Calculated properties

In the lab, bulk Si (crystalline silicon, Fd-3m) shows a smallest direct gap of 3.35 eV (E0' transition).
Task: estimate the PBEsol result for the (11-20) surface of hexagonal diamond Si [P63/mmc] (3.8 Å film, hydrogen-capped).
Answer: theoretical smallest direct gap 3.081 eV

Q: What does HSE06@PBE give for Ga6 In2 S3 Se5 [#156]?
A: The theoretical largest energy gap near the Fermi level is 1.490 eV and the theoretical gap between the highest occupied and lowest unoccupied levels is 1.490 eV.

Q: What does PBE give for a neutral native germanium interstitial (Ge_{i}) in C3 Ge1 Si4 [#215] (32-atom supercell, elemental reference states)?
A: The energy of formation is 2.97 eV.

Q: What does PBEsol give for an ordered Sn0.5Ge0.5Te(110) slab [#123] (6.1-Å-thick slab)?
A: The CBM depth below vacuum is 3.61 eV.

Task: estimate the LDA result for the Fe-Co-Ni compound Fe2Co3Ni3 [#47].
Answer: magnetic moment 1.39 μB/atom

Q: What does r2SCAN give for a neutral boron antisite on the phosphorus site (BP) (3-fold site) in B1 In1 P2 [#160] (28 atoms per supercell)?
A: The average DOS within approximately ±0.4 eV of the Fermi level is 0.147 states/eV per atom.

Q: What does WC give for the (11-20) surface of ZnGePAs [R3m] (4.0 Å film)?
A: The theoretical smallest direct gap is 1.181 eV.

Task: estimate the PBEsol result for a lead-for-tantalum substitution (PbTa) (next to 4 Mo and 4 W) in Ta-W-Mo compound Ta2WMo2 [#107] (with 25% lead).
Answer: a-axis lattice constant 3.197 angstrom, unit-cell parameter c 16.35 angstrom, average of the 8 shortest interatomic distances from the doping site 2.873 angstrom and ΔV_atom/V_atom 3.144 %